First-principles data

compound & case & functional & remark & log10 uptake rate on Ru(0001) minus log10 uptake rate on SiOCH at 150 °C & log10 uptake rate on Ru(0001) minus log10 uptake rate on SiOCH at 250 °C & log10 uptake rate on Ru(0001) minus log10 uptake rate on SiOCH at 350 °C \\
\hline
bare Ru(0001) versus methylated amorphous SiO2 (a model of SiOCH), with 2.8 Si-CH3 and 1.4 OH per nm² & initial uptake of bis(2,4-dimethylpentadienyl)ruthenium with no inhibitor, precursor at 10 Pa & transition-state theory on r2SCAN+rVV10 (no better than guessing on published processes) & this method missed its lab check on sticking probabilities; first steps on ideal surfaces, not a film's selectivity; one patch of a glass that a learned potential made; the slab may have a lower form; this approach missed its lab check on selectivity; uptake on Ru(0001) may be too high; uptake on SiOCH may be too low & 10.8 & 9.5 & 8.7 \\